dissociation of adsorbed NH3 into adsorbed NH2 and H on N(CH3)2-precovered Mo(110) (4.5 N(CH3)2 per nm²), 1.12 nm² cell | rev-vdW-DF2 (remark: this method missed its lab check on clean surfaces' barriers; the barrier may be too high, as the path starts above the reactants' lowest state; the layer rearranges into a higher form than its reference, and a lower one may exist) | ETS(covered) − ETS(clean), both relative to the gas phase: 0.54 eV
the reaction Ir(acac)(CO)2* → Ir(CH3C(O)CC(CH3)O)(CO)2* + H* on Ir(111) precovered with 5.0 O per nm², 1.61 nm² cell, acac: acetylacetonate | r2SCAN+rVV10//rev-vdW-DF2 (remark: the same calculation in rev-vdW-DF2 missed its lab check on clean surfaces' barriers; the clean surface's cell may differ in width) | ETS(covered) − ETS(clean), both relative to the gas phase: 0.74 eV
reaction Ru(chd)(CO)3* → Ru(CO)3* + chd* on Ru(0001) precovered with 7.5 NH per nm², 1.59 nm² cell, chd: 1,3-cyclohexadiene | rev-vdW-DF2 (remark: this method missed its lab check on clean surfaces' barriers; only an estimate, as no saddle converged; the clean surface's value is doubtful) | ETS(covered) − ETS(clean), both relative to the gas phase: 1.11 eV
breakdown of RhCl(PF3)2* into RhCl(PF3)* and PF3* on an Rh(111) surface carrying a preadsorbed Si layer of 10.2 atoms per nm², 1.57 nm² cell | optB88-vdW//rev-vdW-DF2 (remark: the same calculation in rev-vdW-DF2 missed its lab check on clean surfaces' barriers; the surface itself rearranges; only an estimate, as no saddle converged; the clean surface's value is doubtful) | ETS(covered) − ETS(clean), both relative to the gas phase: -0.06 eV
the reaction dmap* → CH3N(CH3)CH2C(CH3)O* + H* on Ni/Si-terminated NiSi(111) precovered with 10.4 O per nm², 1.16 nm² cell, dmap: 1-dimethylamino-2-propoxide | rev-vdW-DF2 (remark: this method missed its lab check on clean surfaces' barriers; the layer has a lower arrangement that the search missed; the surface itself rearranges; the layer rearranges into a lower form than its reference; the search may have missed a lower arrangement of the layer; may include a further rebuilding of the surface) | ETS(covered) − ETS(clean), both relative to the gas phase: -0.10 eV
reaction Ni(acac)2* → Ni(CH3C(O)CC(CH3)O)(acac)* + H* on Al/Ni-terminated NiAl(110) precovered with 7.3 CH3 per nm², 1.64 nm² cell, acac: acetylacetonate | RPBE//rev-vdW-DF2 (remark: it binds differently on the clean surface) | ETS(covered) − ETS(clean), both relative to the gas phase: 2.12 eV
elementary reaction NH2* → NH* + H* on Si-terminated MoSi2(112) (tetragonal phase) at a preadsorbed Si coverage of 16.9 nm⁻², 1.24 nm² cell | rev-vdW-DF2 (remark: this method missed its lab check on clean surfaces' barriers; the layer has a lower arrangement that the search missed; the surface itself rearranges; the layer rearranges into a lower form than its reference) | ETS(covered) − ETS(clean), both relative to the gas phase: -0.50 eV
the reaction Al(C2H5)3* → Al(C2H5)2* + C2H5* on Al-terminated θ-CuAl2(001) precovered with 8.2 Cl per nm², 1.46 nm² cell | RPBE//rev-vdW-DF2 (remark: the surface itself rearranges; it binds differently on the clean surface) | ETS(covered) − ETS(clean), both relative to the gas phase: 1.06 eV